Within transition-state theory on r2SCAN+rVV10, the reaction SiH2Cl2(g) → SiHCl2* + H* (dissociative adsorption) at the two atoms of one dimer (bare Ge and bare Ge) on clean Si(001)-2×1 (2.36 nm² cell) (remark: this method missed its lab check on barriers) is found to have a base-10 logarithm of the rate constant (s⁻¹) at 800 °C, with the adsorbed state as the initial state of 9.6 and a base-10 logarithm of the rate constant (s⁻¹) at 1000 °C, with the adsorbed state as the initial state of 10.0.
Within transition-state theory on HSE06-D3(BJ)//r2SCAN+rVV10, the reaction O-H* + Si(nPr)(OMe)3 → O-Si(nPr)(OMe)2* + MeOH (first ligand exchange) on amorphous SiO₂ surface bearing 4.1 OH groups per nm² (surface cell area 1.45 nm²) (remark: r2SCAN+rVV10 missed its lab check on barriers; one patch of a glass that a learned potential made) is found to have a base-10 logarithm of the rate constant (s⁻¹) at 100 °C, with the adsorbed state as the initial state of -8.1, a base-10 logarithm of the rate constant (s⁻¹) at 200 °C, with the adsorbed state as the initial state of -3.7, a base-10 logarithm of the rate constant (s⁻¹) at 300 °C, with the adsorbed state as the initial state of -0.8 and a base-10 logarithm of the rate constant (s⁻¹) at 400 °C, with the adsorbed state as the initial state of 1.2.
The reaction Ge2H5* → GeH* + GeH4(g) (elimination from an adsorbed fragment; the group's GeH3 leaves with one of its own H atoms) at two bonded surface atoms (Si-Ge2H5 and Si-H) on H/Si(110) surface, H-covered everywhere but the reaction site (surface cell area 1.25 nm²) was studied in transition-state theory on HSE06-D3(BJ)//r2SCAN+rVV10 (remark: not checked against measurements; the products lie above the transition state), where its log10 of the rate constant in s⁻¹ at 400 °C equals 1.6, its log10 of the rate constant in s⁻¹ at 600 °C equals 4.3, its log10 of the rate constant in s⁻¹ at 800 °C equals 5.9 and its log10 of the rate constant in s⁻¹ at 1000 °C equals 7.1.
The reaction BH2* → BH* + H* (decomposition of an adsorbed fragment; the group's H moves to a surface Ge atom that is two bonds from its site, and its B atom bonds to a surface Ge atom that is bonded to its site) at the two atoms of one dimer (Ge-BH2 and Ge-H) on otherwise clean Ge(001)-2×1, strained by −3.0% in its plane (2.41 nm² cell) was studied in transition-state theory on HSE06-D3(BJ)//r2SCAN+rVV10 (remark: r2SCAN+rVV10 missed its lab check on barriers; the surface rearranged as it relaxed), where its log10 of the rate constant in s⁻¹ at 300 °C equals -1.7, its log10 of the rate constant in s⁻¹ at 400 °C equals 0.5 and its log10 of the rate constant in s⁻¹ at 500 °C equals 2.2.
Within transition-state theory on r2SCAN+rVV10, the reaction N-H* + WF6 → N-WF5* + HF (first ligand exchange) on AlN (101̄0) surface, NH₂:Al = 1:1 and H:N = 1:1 in the top layer, NH₂ on Al and H on N (surface cell area 0.93 nm²) (remark: this method missed its lab check on barriers; other bonds change too) is found to have a base-10 logarithm of the rate constant (s⁻¹) at 100 °C, with the adsorbed state as the initial state of 2.6, a base-10 logarithm of the rate constant (s⁻¹) at 200 °C, with the adsorbed state as the initial state of 4.9, a base-10 logarithm of the rate constant (s⁻¹) at 300 °C, with the adsorbed state as the initial state of 6.4 and a base-10 logarithm of the rate constant (s⁻¹) at 400 °C, with the adsorbed state as the initial state of 7.4.
Within transition-state theory on ωB97M-V//r2SCAN+rVV10, the reaction N-H* + HfCp(NMe2)3 → N-Hf(C5H5)(NMe2)2* + HNMe2 (first ligand exchange) on β-Si₃N₄(0001) surface with 6.0 NH₂/nm² and 6.0 NH/nm² (surface cell area 1.50 nm²) (remark: r2SCAN+rVV10 missed its lab check on barriers) is found to have a base-10 logarithm of the rate constant (s⁻¹) at 100 °C, with the adsorbed state as the initial state of -2.3, a base-10 logarithm of the rate constant (s⁻¹) at 200 °C, with the adsorbed state as the initial state of 0.8, a base-10 logarithm of the rate constant (s⁻¹) at 300 °C, with the adsorbed state as the initial state of 2.9 and a base-10 logarithm of the rate constant (s⁻¹) at 400 °C, with the adsorbed state as the initial state of 4.3.
Within transition-state theory on RPBE//r2SCAN+rVV10, the reaction NH2* → NH* + H* (decomposition of an adsorbed fragment; the group's H moves to a surface C atom that is bonded to its site) at two bonded surface atoms (Si-NH2 and bare C) on 4H-polytype SiC(112̄0) otherwise covered by H (surface cell area 1.07 nm²) (remark: r2SCAN+rVV10 missed its lab check on barriers) is found to have a log10 of the rate constant in s⁻¹ at 1100 °C of 5.5, a log10 of the rate constant in s⁻¹ at 1350 °C of 6.7 and a log10 of the rate constant in s⁻¹ at 1600 °C of 7.5.
The reaction GaH(g) + NH2* → NH(GaH2)* (insertion in a surface bond) at a surface Ga atom on (0001) surface of GaN, hydrogen-terminated away from the reaction site (H coverage of 3/4 monolayer, adjacent Ga-H group, surface supercell of 1.05 nm²) was studied in transition-state theory on HSE06-D3(BJ)//r2SCAN+rVV10 (remark: not checked against measurements; the surface rearranged as it relaxed), where its base-10 logarithm of the rate constant (s⁻¹) at 700 °C, with the adsorbed state as the initial state equals -0.3, its base-10 logarithm of the rate constant (s⁻¹) at 900 °C, with the adsorbed state as the initial state equals 2.0 and its base-10 logarithm of the rate constant (s⁻¹) at 1100 °C, with the adsorbed state as the initial state equals 3.7.
The ligand transfer F* + AlCl(CH3)2 → Cl* + AlF(CH3)2, which hands Cl to a top Al atom (originally bonded to 2 O and 2 F) on fluorinated α-Al₂O₃(0001) with 10.2×10¹⁴ F/cm² (surface unit cell of 1.37 nm²) was studied in transition-state theory on RPBE//r2SCAN+rVV10 (remark: r2SCAN+rVV10 missed its lab check on barriers; a higher saddle may lie on the way; a lower path may exist; the products lie above the transition state; the starting site has a lower form), where its base-10 logarithm of the forward rate constant in s⁻¹ at 150 °C, with the adsorbed state as the initial state equals 9.6, its base-10 logarithm of the forward rate constant in s⁻¹ at 250 °C, with the adsorbed state as the initial state equals 10.1 and its base-10 logarithm of the forward rate constant in s⁻¹ at 350 °C, with the adsorbed state as the initial state equals 10.5.